DFT results

DFT (PBEsol) gives HfNiBi (F4̄3m) (remark: without LO-TO splitting) a highest zone-center phonon frequency of 187 cm⁻¹.

vdW-DF3-opt1 gives YCdInO₄ (R3m) a calculated band gap of 0.98 eV.

r2SCAN meta-GGA gives HgZn2Sn2Te5 (Imm2) (remark: without LO-TO splitting) a highest zone-center phonon frequency of 130 cm⁻¹.

r2SCAN meta-GGA predicts that ordered Ba₀.₅Ca₀.₅AuAg (P3̄m1) (under 8 GPa pressure) has a lattice constant a of 4.676 Å, a lattice constant c of 7.192 Å, a density of 9.597 g/cm³, a mean distance to the nearest neighbour of 2.879 Å, a shortest distance from Ba to its first shell of neighbours of 3.394 Å and a longest distance from Ba to its first shell of neighbours of 3.596 Å.

DFT-LDA gives PtV₂S₄Se₂ (C2/m) a density of states within about 0.2 eV of the Fermi level of 0.239 states/eV per atom.

r2SCAN meta-GGA gives BaCa2SrNb2O9 (P-3m1) a volume of 15.7 Å³ per atom.

DFT-LDA gives Na₂HgSiTe₄ (I4̄2m) (remark: doubtful: the gap is so narrow that the bands may be inverted) a mean electron effective mass of 0.12 electron masses.

HISS predicts that AgGaCl₃Br (P1) ([100] axis strained uniaxially by +2%) has a lowest optical phonon at the zone centre (negative if imaginary) of 23.59 cm⁻¹.

DFT-LDA predicts that Sr₂GaNbO₆ (I4/m) (remark: doubtful) has a hole mass (harmonic mean over directions) of 1.639 m_e.

DFT-LDA gives TiSnS₄ (P3m1) a volume of 20.0 Å³ per atom.

r2SCAN meta-GGA gives RuGe (P6/mmm) (on the lattice of FeGe) (remark: without LO-TO splitting) a highest zone-center phonon frequency of 412 cm⁻¹.

HSE06 hybrid DFT gives ordered KBeAs₀.₂₅P₀.₇₅ (Imm2) a calculated smallest direct gap of 1.640 eV.

MVS predicts that BaSr2CaO4 (Cmmm) (-2.4% biaxial strain in the (001) plane, other dimensions held) has a calculated band gap of 3.22 eV.

rMS-RPBEl predicts that Y₈Si₅C (I4̄) (+2.4% isotropic strain within the (001) plane) has a density of states within about 0.4 eV of the Fermi level of 0.364 states/eV per atom, an energy relative to the unstrained cell of 13.42 meV/atom and a mean in-plane stress, positive in tension of 3.630 GPa.

MACE-MPA-0 (machine-learned potential) predicts that PtPdNi4 (F-43m) (on the lattice of MnPdNi4) has a lowest optical phonon at the zone centre (negative if imaginary) of 58.90 cm⁻¹.

HISS predicts that LiRh (P6̄m2) (remark: without LO-TO splitting) has a highest zone-center phonon frequency of 422 cm⁻¹.